Calculated properties

Within HISS, N_O + H near the a-Al2O3/bixbyite-In2O3(001) interface (distance to interface 1: 0.1 Å, bixbyite In2O3 side) (remark: one site in one model; a metastable level in HSE06; the passivant doesn't stay bonded at the defect; the same calculation in HSE06 missed its lab check) is found to have a +1/0 transition level above the VBM of bixbyite In2O3 of 1.31 eV.